At the r²SCAN level, GaZn$_3$Pt$_4$ [I4/mmm] shows a computed electronic band gap E$_g$ with SOC included of 0.00 eV.

According to r²SCAN, Mg3Pt12Ga [P4/mmm] has a computed electronic band gap E$_g$ with SOC included of 0.00 eV.

According to r²SCAN, Ti2Rh2Au [P4/mbm] has a computed electronic band gap E$_g$ with SOC included of 0.00 eV.

According to r²SCAN, SnSc$_6$Ge$_2$S$_3$ [C2/m] has a computed electronic band gap E$_g$ with SOC included of 0.00 eV.

According to r²SCAN, Al$_6$HfSc$_2$ [P6/mmm] has a computed electronic band gap E$_g$ with SOC included of 0.00 eV.

At the r²SCAN+rVV10 level, BiLa$_7$Br$_{12}$ [R$\bar{3}$m] shows a computed electronic band gap E$_g$ with SOC included of 0.00 eV.

At the r²SCAN level, Ga$_2$CoHf$_6$ [P$\bar{6}$2m] shows a computed electronic band gap E$_g$ with SOC included of 0.00 eV.

According to r²SCAN, SnRh$_2$Mg [P4/mmm] has a computed electronic band gap E$_g$ with SOC included of 0.00 eV.

At the r²SCAN level, Au$_2$AgCa$_4$ [Cm] shows a computed electronic band gap E$_g$ with SOC included of 0.00 eV.

According to r²SCAN+U, Ca3BiMn4O12 [Pm] has a computed electronic band gap E$_g$ with SOC included of 0.00 eV.

At the r²SCAN+rVV10 level, K2U2SnSe6 [C2/m] shows a computed electronic band gap E$_g$ with SOC included of 0.11 eV.

At the HSE06 level, Sn$_3$La$_5$N [P6$_3$/mcm] shows a computed electronic band gap E$_g$ with SOC included of 0.00 eV.

According to HSE06, Hf$_2$Te$_3$ [C2/m] has a computed electronic band gap E$_g$ with SOC included of 0.00 eV.

At the r²SCAN+rVV10 level, Sc$_6$YTe$_8$ [Fm$\bar{3}$m] shows a computed electronic band gap E$_g$ with SOC included of 0.00 eV.

At the HSE06 level, PtY$_6$Te$_3$S$_2$ [C2/m] shows a computed electronic band gap E$_g$ with SOC included of 0.00 eV.

According to HSE06, Pd2BiSb [P-6m2] has a computed electronic band gap E$_g$ with SOC included of 0.00 eV.

According to r²SCAN, Ga$_3$Ir$_4$Mg [R$\bar{3}$m] has a computed electronic band gap E$_g$ with SOC included of 0.00 eV.

According to r²SCAN, ScPtAu2 [I-4m2] has a computed electronic band gap E$_g$ with SOC included of 0.00 eV.

According to HSE06, Sb$_3$AsTe$_3$ [R$\bar{3}$m] has a computed electronic band gap E$_g$ with SOC included of 0.07 eV.

According to r²SCAN, Ir$_4$Sc$_7$Y$_3$ [C2/m] has a computed electronic band gap E$_g$ with SOC included of 0.00 eV.

According to r²SCAN, PtRh$_2$Ni$_6$ [C2/m] has a computed electronic band gap E$_g$ with SOC included of 0.00 eV.

At the r²SCAN+rVV10 level, CsLuCuTe3 [P21/m] shows a computed electronic band gap E$_g$ with SOC included of 0.00 eV.

According to r²SCAN, ordered V$_3$W$_{0.5}$Mo$_{1.5}$ [P2$_1$/m] has a computed electronic band gap E$_g$ with SOC included of 0.00 eV.

At the r²SCAN level, Mn$_5$Sb$_4$ [I4/m] shows a computed electronic band gap E$_g$ with SOC included of 0.00 eV.